Simulation summary

- (101) surface of α-cristobalite SiO2 with 4.9 Q³ silanols/nm², band of the symmetric Si-Cl stretch of Cl bonded to Si (one mode per cell) at the reacting site after the step O-SiMe3* + Si2Cl6 → O-Si(SiCl3)Cl2* + SiMe3Cl (earlier: SiMe3(NMe2) binds at O-H and loses NMe2 as HNMe2; SiCl3 = trichlorosilyl), slab model with a cell area of 1.6 nm²: r2SCAN+rVV10 (remark: not checked against measurements; the product may have lower forms; less sure, as it couples to atoms that were held) infrared intensity (per cell, field normal to the surface) 0.8 km/mol
- polar orthorhombic (Pca21) Hf0.5Zr0.5O2 with uncompensated vacancies on 1.56% of the O sites, (001) film at 0% biaxial strain, one quasi-random Hf16Zr16O63 cell, uniform polarization reversal with the polar and spacer layers swapping roles: r2SCAN+rVV10 (remark: not checked against measurements) switching barrier 63.4 meV per formula unit, energy of the reversed state relative to the start, with the dopants left in place 8.3 meV per formula unit, spontaneous polarization (half the charge switched along c) 54.3 μC/cm²
- OsAl (#221), interstitial P atom (P_i), at 1 bar P2, assuming no compound formation: PBEsol on rescaled r2SCAN geometries (remark: not checked against measurements) log10 of the solubility in P atoms per host atom (100 °C) -38.6, log10 of the solubility in P atoms per host atom (400 °C) -23.7, log10 of the solubility in P atoms per host atom (800 °C) -16.7
- reaction MoO2Cl2* + Si* → MoO2Cl* + SiCl* on Si-terminated Mo3Si(110) precovered with 11.8 O per nm², periodic surface cell of 1.35 square nanometres: RPBE//rev-vdW-DF2 (remark: the surface itself rearranges; the layer rearranges into a higher form than its reference, and a lower one may exist; an adsorbed state may be short-lived; the layer has a lower arrangement that the search missed; the barrier may be too high, as the path starts above the reactants' lowest state) reverse activation barrier from the separately adsorbed products 5.19 eV